- ScInN2 (space group I41/amd): DFT-PBEsol average volume per atom 11.9 A^3/atom
- YZrAs (space group I4/mmm): BEEF-vdW average volume per atom 22.2 A^3/atom
- CaZn₂PCl₃ (space group Pm): DFT (r2SCAN) electron effective mass m* 0.29 m₀
- Rb2CdF4 (space group I4/mmm): SevenNet-0 (machine-learned potential) min. optical phonon freq. at Γ (imag. as negative) 47.81 cm⁻¹